Sc₄CP₂ (space group Pbam) by DFT-r2SCAN → bulk modulus 106 GPa